We ran r²SCAN on KPdH2 in P4/mmm and found that its electron-phonon resistivity at 300 K is 4.2 uOhm cm.
We ran r²SCAN on trigonal Rh2IrZnAl2 in No. 164 and found that its electron-phonon resistivity at 300 K is 2.9 uOhm cm.